DFT results

Formula; Symmetry; System; Method; Remark; Result
La; Im-3m; -; LDA; -; "density of electronic states g(E) within roughly 0.2 eV on either side of the Fermi level 3.031 states/eV per atom; average Fermi velocity 2.843 10⁵ m/s"
YNiGeSi; Cmcm; -; GGA-PBEsol; -; density of electronic states g(E) within roughly 0.2 eV on either side of the Fermi level 0.365 states/eV per atom
Ti2Co7; Fmmm; -; r²SCAN; doubtful; "density of electronic states g(E) within roughly 0.2 eV on either side of the Fermi level 0.888 states/eV per atom; electron spin polarization in an energy window around EF -47.08 %; G_VRH 77.91 GPa; E_Hill 204.0 GPa; largest local magnetic moment (spin contribution) 1.816 Bohr magnetons; Hill-averaged Poisson ratio 0.309"
Ni2GeSi; P4/nmm; (001) in-plane biaxial strain of -1.5%; r²SCAN; doubtful; "density of electronic states g(E) within roughly 0.2 eV on either side of the Fermi level 0.280 states/eV per atom; strain energy 5.032 meV per atom"
PdCo2PtIn2; P3m1; -; HLE17; doubtful: the cells may differ in a second way, such as a distortion that only some of them made, so their differences needn't come from the stated change; "density of electronic states g(E) within roughly 0.2 eV on either side of the Fermi level 0.554 states/eV per atom; electron spin polarization in an energy window around EF -39.98 %; largest local magnetic moment (spin contribution) 1.789 Bohr magnetons"
PdCu2Te6; P-31m; +1.5% biaxial strain in the (0001) plane; r²SCAN; -; "density of electronic states g(E) within roughly 0.2 eV on either side of the Fermi level 0.503 states/eV per atom; strain energy 3.431 meV per atom; mean biaxial stress (tension positive) 1.621 GPa"
Y2Al3Si2; C2/m; (100) in-plane biaxial strain of -3.6%; GGA-PBEsol; -; "density of electronic states g(E) within roughly 0.2 eV on either side of the Fermi level 0.296 states/eV per atom; strain energy 35.26 meV per atom; mean biaxial stress (tension positive) -8.799 GPa"
Hf6PtAl2; P-62m; +0.8% uniaxial deformation along [1-100]; LDA; -; density of electronic states g(E) within roughly 0.2 eV on either side of the Fermi level 0.908 states/eV per atom
Ti3CoS6; R-3; -; r²SCAN; -; density of electronic states g(E) within roughly 0.2 eV on either side of the Fermi level 0.529 states/eV per atom
δ-NbN; -; -; HSE; doubtful; density of electronic states g(E) within roughly 0.2 eV on either side of the Fermi level 0.391 states/eV per atom
HfZrCo2Pd2Zn2; P-4m2; -; r²SCAN; -; density of electronic states g(E) within roughly 0.2 eV on either side of the Fermi level 0.588 states/eV per atom
Ge3InO; Cmcm; -; r²SCAN; -; density of electronic states g(E) within roughly 0.2 eV on either side of the Fermi level 0.375 states/eV per atom
Cd2LaNi; Cmcm; -0.75% uniaxial strain along [010]; GGA-PBEsol; -; "density of electronic states g(E) within roughly 0.2 eV on either side of the Fermi level 0.488 states/eV per atom; strain energy 0.461 meV per atom; uniaxial stress (tension positive) -0.788 GPa"
Rh3Zn2As; P-3m1; -; r2SCAN-L; -; density of electronic states g(E) within roughly 0.2 eV on either side of the Fermi level 0.410 states/eV per atom
Ru3Si4; C2/m; on the lattice of Ni3Si4; GGA-PBEsol; -; density of electronic states g(E) within roughly 0.2 eV on either side of the Fermi level 0.376 states/eV per atom
CuInOTe; P4/nmm; -; LDA+U; -; density of electronic states g(E) within roughly 0.2 eV on either side of the Fermi level 0.322 states/eV per atom
BaAg2ZnSi; Imm2; -; r2SCAN+SOC; -; density of electronic states g(E) within roughly 0.2 eV on either side of the Fermi level 0.303 states/eV per atom
CoNiCu; P3m1; 8 GPa; optB88-vdW; -; "density of electronic states g(E) within roughly 0.2 eV on either side of the Fermi level 1.005 states/eV per atom; average Fermi velocity 3.118 10⁵ m/s; electron spin polarization in an energy window around EF -65.28 %; largest local magnetic moment (spin contribution) 1.466 Bohr magnetons"
SnS; P-6m2; -; HSE; -; "density of electronic states g(E) within roughly 0.2 eV on either side of the Fermi level 0.159 states/eV per atom; average Fermi velocity 8.205 10⁵ m/s"
TaSe2; R-3m; -1.6% biaxial strain in the (0001) plane; r2SCAN+rVV10; -; "density of electronic states g(E) within roughly 0.2 eV on either side of the Fermi level 0.491 states/eV per atom; average Fermi velocity 5.438 10⁵ m/s"
La2Ni2In; P4/mbm; +3.6% biaxial strain in the (100) plane, other dimensions held; LDA; -; "density of electronic states g(E) within roughly 0.2 eV on either side of the Fermi level 0.733 states/eV per atom; strain energy 27.06 meV per atom; mean biaxial stress (tension positive) 5.170 GPa"
Mo2WAl; P4/mmm; -; r²SCAN; -; "density of electronic states g(E) within roughly 0.2 eV on either side of the Fermi level 0.832 states/eV per atom; average Fermi velocity 3.505 10⁵ m/s; G_VRH 85.87 GPa; E_Hill 229.7 GPa; elastic stiffness c11 313.8 GPa; elastic stiffness c12 193.5 GPa"
Sn4CGe3; P3m1; -; HSE; doubtful; density of electronic states g(E) within roughly 0.2 eV on either side of the Fermi level 0.095 states/eV per atom
LaNi; Cmcm; +2% biaxial strain in (001), no Poisson relaxation; GGA-PBEsol; -; "density of electronic states g(E) within roughly 0.2 eV on either side of the Fermi level 0.861 states/eV per atom; average Fermi velocity 3.812 10⁵ m/s; strain energy 6.651 meV per atom; mean biaxial stress (tension positive) 2.291 GPa"